First-principles data

With r2SCAN, we obtain for titanium niobium carbide (Ti7NbC8) (Fm-3m, no. 225) a density of 5.29 g/cm³, an energy above competing phases of -1 meV/atom, a cohesive energy of 7.22 eV/atom and a states at Fermi level of 0.17 per eV per atom.

Calculations on VS2Cl2 (P-1, no. 2) with r2SCAN+D4 yield a density of 2.92 g/cm³ and an energy above competing phases of 46 meV/atom.

With r2SCAN+U, we obtain for LaCr8Ti7F48 (R-3) a density of 3.64 g/cm³ and an energy above competing phases of 18 meV/atom.

Calculations on yttrium cobalt zirconium oxide (Y17CoZr6O36) (P1, no. 1) with r2SCAN yield a density of 5.19 g/cm³, an energy above competing phases of 125 meV/atom and a cohesive energy of 7.15 eV/atom.

With r2SCAN, we obtain for Pt7Cu intermetallic (Fm-3m, no. 225) a density of 19.96 g/cm³, an energy above competing phases of -10 meV/atom, a cohesive energy of 5.54 eV/atom and a states at Fermi level of 1.16 per eV per atom. Measurements on Pt7Cu (Fm-3m) find a density of 19.958 g/cm³ (kitagohaite, Ca7Ge type, calculated from X-ray cell).

With r2SCAN+rVV10, we obtain for Ga4SnSb2Te (I-4, no. 82) a density of 5.51 g/cm³, an energy above competing phases of 26 meV/atom and a cohesive energy of 3.14 eV/atom.

Calculations on perovskite CaMnO3 (Pnma, no. 62) with r2SCAN yield a density of 4.64 g/cm³, an energy above competing phases of 5 meV/atom and a cohesive energy of 5.39 eV/atom.

With r2SCAN, we obtain for T1-phase NaNbO3 a density of 4.62 g/cm³, an energy above competing phases of 9 meV/atom and a cohesive energy of 5.94 eV/atom. In experiments on NaNbO3 (perovskite type), the density is 4.556 g/cm³ (X-ray cell volume).

Calculations on Ni3Ge4 (C2/m) with r2SCAN yield a density of 7.88 g/cm³, an energy above competing phases of 37 meV/atom, a cohesive energy of 4.39 eV/atom and a states at Fermi level of 0.41 per eV per atom.

Calculations on Y2Pt3Cu (R-3m) with r2SCAN yield a density of 12.69 g/cm³, an energy above competing phases of 35 meV/atom, a cohesive energy of 5.89 eV/atom and a states at Fermi level of 0.53 per eV per atom.

Calculations on cesium mercury tin telluride (Cs2HgSnTe4) (I-42m, no. 121) with r2SCAN+rVV10 yield a density of 5.86 g/cm³, an energy above competing phases of -23 meV/atom and a cohesive energy of 2.70 eV/atom.

Calculations on Mn2Zn5 intermetallic (C2/c, no. 15) with r2SCAN yield a density of 7.33 g/cm³, an energy above competing phases of 41 meV/atom, a cohesive energy of 2.03 eV/atom and a states at Fermi level of 0.39 per eV per atom.